Calculated properties

Compound  Symmetry  Functional  Formation energy [eV per atom]
barium hexafluoroarsenate  P1̄, No. 2  r²SCAN+rVV10  -2.8
BaSrPb₂Br₈ (barium strontium lead bromide)  Pmmm, No. 47  r²SCAN+rVV10  -1.7